First-principles data

We ran PBE force theorem, mean field on Mn2Co13Be3Si2 [#139] (transition: Curie) and found that its MFA Curie temperature from force-theorem Jij is 1293 K.